DFT results

Q: What does HSE06 ΔSCF on r2SCAN+rVV10 geometries give for an S atom (bonded to H and C, and to Si of the surface) of intact adsorbed MeSH on bare (100)-oriented silicon surface with asymmetric dimers in a primitive (2×2) pattern (adsorbate coverage of 0.85 per nm²) (remark: not checked against measurements; at best metastable, as a reacted form is lower)?
A: The core-level S 2p3/2 binding-energy shift (relative to S bonded to H and C in gaseous MeSH) is 0.02 eV.

Q: What does r2SCAN ΔSCF on r2SCAN+rVV10 geometries give for an S atom (in CH3S; bonded to C, and to 3 W of the surface) of reacted MeSH (split into CH3S (on W) and H (on W)) on clean W(110) surface (adsorbate coverage of 0.88 per nm²) (remark: not checked against measurements; other products may be lower)?
A: The core-level S 2p3/2 binding-energy shift (relative to S bonded to H and C in gaseous MeSH, after adding the adsorbate-free surface's work function) is -1.50 eV, the initial-state part of the S 2p3/2 shift (relative to S bonded to H and C in gaseous MeSH, after adding the adsorbate-free surface's work function) is 2.38 eV and the final-state (screening) part of the S 2p3/2 shift (relative to S bonded to H and C in gaseous MeSH, after adding the adsorbate-free surface's work function) is -3.88 eV.

Task: estimate the RPBE ΔSCF on r2SCAN+rVV10 geometries result for an S atom (bonded to 2 O, and to 2 Ru of the surface) of intact adsorbed SO2 on bare RuAl(110) (coverage 1.00 per nm²) (remark: not checked against measurements).
Answer: work-function-corrected S 2p3/2 binding energy shift vs. S with 2 bonded O neighbours in SO$_{2}$ vapour (Φ of the adsorbate-free surface added) -4.96 eV

Task: estimate the RPBE ΔSCF on r2SCAN+rVV10 geometries result for an S atom (bonded to H and C, and to Ir of the surface; donating an H bond to O) of intact adsorbed BuSH on Ir(111), with a quarter layer of O in fcc hollows (2×2) (coverage 0.98 per nm²) (remark: not checked against measurements).
Answer: core-level S 2p3/2 binding-energy shift (relative to S bonded to H and C in gaseous BuSH, after adding the adsorbate-free surface's work function) -0.16 eV

Task: estimate the PBEsol ΔSCF on r2SCAN+rVV10 geometries result for an S atom (bonded to 2 C, and to Hf of the surface) of intact adsorbed thiophene on ($\bar{1}$11)-oriented monoclinic HfO$_{2}$ after surface hydroxylation (2.3 × 10¹⁴ terminal and 2.3 × 10¹⁴ bridging OH groups/cm²) (adsorbate coverage of 0.76 per nm²) (remark: not checked against measurements).
Answer: core-level S 2p3/2 binding-energy shift (relative to S bonded to 2 C in gaseous thiophene) -0.52 eV

Task: estimate the r2SCAN ΔSCF on r2SCAN+rVV10 geometries result for an S atom (in Br2HHfS; bonded to H and Hf; accepting an H bond from O) of the adsorbed product of the step O-HfBr3* + H2S → O-HfBr2(SH)* + HBr (earlier: HfBr4 binds at O-H and loses Br as HBr) on α-cristobalite SiO$_{2}$(101) slab with single (Q3) silanols at a coverage of 4.9 nm⁻² (adsorbate coverage of 0.61 per nm²) (remark: not checked against measurements; the product may have lower forms).
Answer: shift in S 2p3/2 core ionisation energy relative to sulfur attached to 2 H in H$_{2}$S gas -2.29 eV, ΔBE_initial(S 2p3/2) vs. S bonded to 2 H in H$_{2}$S(g) -0.34 eV and final-state contribution to the S 2p3/2 core-level shift relative to S bonded to 2 H in gas-phase H$_{2}$S -1.95 eV

Task: estimate the RPBE ΔSCF on r2SCAN+rVV10 geometries result for an S atom (bonded to C, and to 2 Ru of the surface) of intact adsorbed COS on O-precovered Ru(0001) (0.25 ML, hcp sites, 2×2) (adsorbate coverage of 0.99 per nm²) (remark: not checked against measurements; partly dissociated, with a bond stretched by over 18%; at best metastable, as a reacted form is lower).
Answer: S 2p3/2 core-electron binding energy shift (ΔCEBE) relative to S bound to C in an isolated COS molecule once the adsorbate-free substrate's work function is added -3.47 eV

Q: What does PBEsol ΔSCF on r2SCAN+rVV10 geometries give for an S atom (bonded to 4 Mo of the surface) of reacted H2S (split into S (on Mo) and 2 × H (on Mo)) on clean Mo(110) surface (adsorbate coverage of 0.89 per nm²) (remark: not checked against measurements; other products may be lower)?
A: The work-function-corrected S 2p3/2 binding energy shift vs. S with 2 bonded H neighbours in H$_{2}$S vapour (Φ of the adsorbate-free surface added) is -3.65 eV.

Q: What does PBEsol ΔSCF on r2SCAN+rVV10 geometries give for an S atom (bonded to 2 H, and to Ga of the surface; donating an H bond to O) of intact adsorbed H2S on InGaZnO$_{4}$ (amorphous, bare surface) (adsorbate coverage of 0.86 per nm²) (remark: not checked against measurements; one small patch, and a learned potential made the glass; at best metastable, as a reacted form is lower)?
A: The shift in S 2p3/2 core ionisation energy relative to sulfur attached to 2 H in H$_{2}$S gas is -0.73 eV.

Task: estimate the r2SCAN ΔSCF on r2SCAN+rVV10 geometries result for an S atom (bonded to 2 H, and to 2 Ni of the surface) of intact adsorbed H2S on clean (010)-oriented NiSi surface (Pnma convention, b shorter than a and c) (adsorbate coverage of 0.89 per nm²) (remark: not checked against measurements; the thin slab distorts; the surface is metastable, as it has a lower form; at best metastable, as a reacted form is lower; a bond of the surface opens).
Answer: work-function-corrected S 2p3/2 binding energy shift vs. S with 2 bonded H neighbours in H$_{2}$S vapour (Φ of the adsorbate-free surface added) -1.10 eV, initial-state S 2p3/2 binding energy shift (vs. S bound to 2 H in gaseous H$_{2}$S, work function of the adsorbate-free surface added) 2.53 eV and core-hole screening part of ΔE$_{B}$(S 2p3/2) relative to S coordinated by 2 H in H$_{2}$S(g), with the adsorbate-free work function Φ added -3.63 eV

Task: estimate the r2SCAN ΔSCF on r2SCAN+rVV10 geometries result for an S atom (in SH; bonded to H, and to Zr of the surface) of reacted H2S (split into SH (on Zr) and H (on O)) on bare monoclinic-phase ZrO$_{2}$ ($\bar{1}$11) substrate (adsorbate coverage of 0.75 per nm²) (remark: not checked against measurements; other products may be lower).
Answer: shift in S 2p3/2 core ionisation energy relative to sulfur attached to 2 H in H$_{2}$S gas -3.59 eV, ΔBE_initial(S 2p3/2) vs. S bonded to 2 H in H$_{2}$S(g) -0.99 eV and final-state contribution to the S 2p3/2 core-level shift relative to S bonded to 2 H in gas-phase H$_{2}$S -2.60 eV

Task: estimate the r2SCAN ΔSCF on r2SCAN+rVV10 geometries result for an S atom (bonded to N and Si of the surface; accepting an H bond from N) of reacted atomic S (turned into H2NS (with NH2 from the slab, on Si)) on β-Si$_{3}$N$_{4}$(0001) surface with 6.0 NH$_{2}$ and 6.0 NH groups per nm² (adsorbate coverage of 0.67 per nm²) (remark: not checked against measurements; other products may be lower).
Answer: shift in S 2p3/2 core ionisation energy relative to sulfur attached to 2 H in H$_{2}$S gas -3.44 eV, ΔBE_initial(S 2p3/2) vs. S bonded to 2 H in H$_{2}$S(g) -1.00 eV and final-state contribution to the S 2p3/2 core-level shift relative to S bonded to 2 H in gas-phase H$_{2}$S -2.44 eV

Q: What does PBEsol ΔSCF on r2SCAN+rVV10 geometries give for an S atom (in FS; bonded to F, and to Si and Co of the surface) of reacted SF4 (split into FS (on Co and Si) and 3 × F (on Si)) on adsorbate-free (111) surface of CoSi$_{2}$ with Si/Co/Si as its top three atomic layers (adsorbate coverage of 0.91 per nm²) (remark: not checked against measurements; other products may be lower)?
A: The work-function-corrected S 2p3/2 binding energy shift vs. S with 4 bonded F neighbours in SF$_{4}$ vapour (Φ of the adsorbate-free surface added) is -8.68 eV.